Computed values

Compound & Method & Distance from the hafnium atom to its nearest niobium neighbor [Å] \\
\hline
Hf in place of one Nb atom 0.7 Å below the Si-terminated NbSi2(10-12) surface & rev-vdW-DF2 & 3.24 \\